According to RPBE at r²SCAN's lattice, the N–Ge complex (N_{O}–Ge_{Al}) in α-Al2O3 (C1-symmetric defect with net charge 0) has a N–Ge bond length at the defect of 1.787 Å.